First-principles data

Q: What does r2SCAN meta-GGA give for an O atom (bonded to 3 In and 1 Ga at 1.91 to 2.22 Å) in a-InGaZnO$_{4}$ (melt-quench model no. 4, without defects) (remark: such values missed their lab check; a learned potential made the glass)?
A: The electric quadrupole coupling constant C_Q of the O-17 nucleus is 1.97 MHz and the asymmetry parameter of the nuclear quadrupole interaction is 0.55.